At the r2SCAN meta-GGA level, a P_C center in Hf₃Zr₂CN₄ (I4mm) (1 in 5) shows a lattice constant a of 3.254 Å, a cell length c of 23.02 Å, an average nearest-neighbor distance at the 6-coordinate dopant site of 2.435 Å and a lattice volume change on a per-atom basis of 1.766 %.

According to HSE06+D3(BJ), a Bi_Sn center in HfSnPt₂S₈ (Cm) (1 in 4) has a theoretical energy gap between occupied and unoccupied states of 0.640 eV, a M_tot per cell of 1 μ_B and a highest spin magnetic moment among all atomic sites of 0.145 μ_B.